Simulation summary

compound  space group  system  method  remark  result
Cs$_{3}$PSSe$_{2}$  Cm  -  HSE06 hybrid DFT  -  density 3.817 g/cm³; mean distance to the nearest neighbour 2.746 Å; mean distance from S to its nearest neighbour 2.081 Å; mean distance from Se to its nearest neighbour 2.281 Å
Ba$_{3}$KO$_{9}$Ru$_{2}$  P$\bar{3}$m1  sulfur-for-oxygen substitution (5-fold site), 1 in 18  r2SCAN meta-GGA  not the ground state  substitution energy 1.81 eV